Simulation summary

Y₂Co₂Si₂C (C2/m, no. 12) was studied in DFT-HSE06, where its calculated energy gap equals 0.00 eV.

Ba₂PdAl₃ (P6₃/mmc, no. 194) was studied in DFT-r2SCAN, where its calculated energy gap equals 0.00 eV.

Within DFT-HSE06, CaBiInCl₆ (P3̄1c, no. 163) is found to have a calculated energy gap of 3.70 eV.

C₁₅H₁₄O₂ (P1̄, no. 2) was studied in r2SCAN+rVV10, where its calculated energy gap equals 3.12 eV.